Calculated properties

## ZnBe$_{2}$Ni$_{3}$Ge (Cmcm, no. 63), partner: GaN(10-10)
r2SCAN with HSE06's edges results
electron injection barrier E$_{CBM}$ − E$_{F}$ at the junction with GaN(10−10) (r2SCAN, HSE06-corrected band edges): 1.24 eV
p-type Schottky barrier height on GaN(10−10) (r2SCAN with HSE06 band edges): 1.95 eV

## Ta$_{4}$MgN$_{3}$ (P-1, no. 2)
r2SCAN with HSE06's edges results
electron injection barrier E$_{CBM}$ − E$_{F}$ at the junction with GaN(10−10) (r2SCAN, HSE06-corrected band edges): 1.94 eV
p-type Schottky barrier height on GaN(10−10) (r2SCAN with HSE06 band edges): 1.26 eV